DFT results

ωB97M-V//ωB97X-D3(BJ) predicts that the gas-phase I-loss channel [SbH$_{2}$I]⁺ → [SbH$_{2}$]⁺ + I (remark: not checked against measurements) has a reaction energy for dissociation at 0 K of 1.53 eV. B3LYP-D4/C-PCM with no outer waters gives [Ni(C$_{6}$H$_{4}$O$_{2}$)(OH)(H$_{2}$O)$_{3}$]⁻ in aqueous solution (octahedral, triplet, ligand bound by 2 phenolic O; ligand, in any protonation state: catecholate) a shortest bond length from Ni to the ligand's phenolic O of 2.009 Å, a longest bond length from Ni to the ligand's phenolic O of 2.018 Å, a Ni–OH distance of 2.033 Å, a shortest Ni–OH2 bond length of 2.159 Å and a Ni–H2O bond length (max) of 2.326 Å.